Simulation summary

Task: estimate the LDA result for Ca2ZnTe3 in P-3m1.
Answer: volume 27.3 Å³ per atom

Task: estimate the SevenNet-l3i5 (machine-learned potential) result for Sc2Ru3Ir in R-3m.
Answer: formation energy -0.48 eV per atom